compound, symmetry, system, functional, remark, result
"SiHCl3 + PH3 → PH2SiCl3 + H2 TS (protolysis, gas phase)", -, singlet path, ωB97X-D3(BJ), -, r(Si–H) for the bond being broken 1.78 Å; Si-H Mayer bond order (breaking bond) 0.46; r(H–P) for the bond being broken 1.56 Å; H-P Mayer bond order (breaking bond) 0.65; forming Si–P bond length 2.27 Å; MBO of the forming Si–P bond 0.96
amorphous GaZnO_x (Ga/Zn = 1/1), -, "O atom (bonded to 3 Zn; to 1 Ga and 2 Zn without the defect; 3.58 Å from the defect) at an O vacancy (charge +2; the missing O was bonded to 2 Ga and 1 Zn; nearest metals Zn at 1.6 Å, Ga at 2.2 Å, Ga at 2.6 Å, Zn at 3.2 Å and Ga at 3.3 Å)", DFT-r2SCAN, such values missed their lab check; a learned potential made the glass; includes a lasting rearrangement of the glass, electric quadrupole coupling constant C_Q of the O-17 nucleus 4.89 MHz; electric field gradient asymmetry parameter 0.86
osmium monosilicide (OsSi), "Pm-3m, No. 221", "freestanding 3.09-nm-thick (100)-oriented thin film, 21 atomic layers, both faces Si-terminated, 300 K, current along [011]", PBEsol on rescaled r2SCAN geometries, not checked against measurements; functionals differ widely on its moments, "G_ball/W 19.8 G₀/nm; area-normalized ballistic conductance 0.497 ×10¹⁵ S/m²; ballistic conductance per unit area normalised by its bulk value 1.06; bulk-normalized conductivity (CRTA, same τ as bulk) 0.721"
wolfram (W), "Pm-3n, No. 223", Cd impurity, DFT-r2SCAN, this method missed its lab check on differences between solutes, "equilibrium activation enthalpy of vacancy-assisted diffusion, with its most stable site as the zero of energy 6.37 eV"
pristine Rh(111), -, "band of the antisymmetric deformation of CH3 bonded to two Rh (mixed with the umbrella of CH3 bonded to two Rh; the higher in wavenumber of 2 such; one mode per cell) at the reacting site after the step AlMe3 → AlMe2* + Me*, 1.0 nm² cell", r2SCAN+rVV10, not checked against measurements; the product may have lower forms, IR intensity per cell with the field normal to the surface 0.1 km/mol
V2N, P-31m, "interstitial B, another low site, B next to 6 V and 2 N, 1.96 Å from the nearest ideal V site", DFT-r2SCAN, -, net Bader charge of boron -1.31 e; Bader atomic volume of boron 9.7 Å^3
Mn at the Σ3(111)[1-10] coherent twin boundary in fcc Ir, -, "substituting for Ir, 3.12 solute atoms per nm²", LDA + Landauer transport, the same calculation in r2SCAN missed its lab check on pure metals' clean boundaries; what a magnetic solute adds depends strongly on the functional; may not be converged, spin-resolved specific resistance (spin up) 0.308 fΩ m²; AR_↓ 0.615 fΩ m²
Al diffusion along the Σ13 (431)[-111] symmetric tilt grain boundary in fcc Cu, -, -, DFT-PBEsol, the same calculation in r2SCAN missed its lab check, segregation energy relative to the most stable site in bulk Cu (negative = favourable) -0.24 eV
bare (001) surface of C54-TiSi2, -, "surface Ti atom (bonded to H and 7 Si, and to Si of the adsorbate; level with the adsorbate-free surface's top heavy atom) beside intact adsorbed SiH2(NHtBu)2, coverage 0.64 per nm²", RPBE ΔSCF on r2SCAN+rVV10 geometries, "its lab check passed, but had no case like this; the thin slab distorts; the surface is metastable, as it has a lower form; its calibration, in a metal, may not carry over; at best metastable, as a reacted form is lower", "Ti 2p3/2 BE (vs. EF, one-point calibration to experiment) 453.84 eV"
rutile (titania), -, "fluorine at the oxygen position paired with a missing titanium atom, charge -3, atom: O with 2 Ti at 1.81 to 1.82 Å, 2.0 Å from the defect", PBEsol ΔSCF on r2SCAN geometries, such values missed their lab check, ΔBE(O 1s) vs. defect-free bulk -0.18 eV
Nb–O bond cleavage in NbO(OH)2-ONbO(OH)2 (a cluster model of Nb2O5) by HF2⁻ in aqueous solution, -, "3 further explicit waters, etchant at 1 mol/L, an alternative to the lowest path found, a path on which the metal first binds the new group", r2SCAN-D4/SMD//B3LYP-D4, "this method missed its lab check; rough, as a constrained structure stands in for a saddle; the metal has fewer neighbors than in many solids, so may react far more easily than its film; the metal may hold too few waters; ωB97M-V's barriers on metals are below measured ones; forms with a further bridge, which can be much lower, were left out", "effective activation Gibbs energy at 25 °C (maximum rise above the lowest preceding minimum, reactants included) 50.8 kJ/mol"
aqueous HO2⁻ oxidizing the Si-Si bond of the SiGe model cluster SiF3-Si(SiH3)2GeH3, -, "3 further explicit waters, etchant at 1 mol/L, multistep oxidation", LC-ωPBE-D3(BJ)/SMD//B3LYP-D4, this method missed its lab check; the change with temperature is unreliable, log10 of the Eyring rate constant per bond (s⁻¹) at 80 °C and 1 M etchant 4.4